BEEF-vdW predicts that TiMn2Sb [Fm-3m, #225] (remark: doubtful: it includes the strain energy of another functional's geometry) has a ΔHf of -0.20 eV atom⁻¹.
PET-OMat-S (machine-learned potential) predicts that Sr2Ag2Ge [C2/c] has a ΔHf of -0.36 eV atom⁻¹.
TM gives La8SbPTe6 [C2/m] (remark: doubtful: it includes the strain energy of another functional's geometry) a ΔHf of -1.63 eV atom⁻¹.
PET-OMat-S (machine-learned potential) gives V3Cr [Immm, #71] a ΔHf of -0.04 eV atom⁻¹.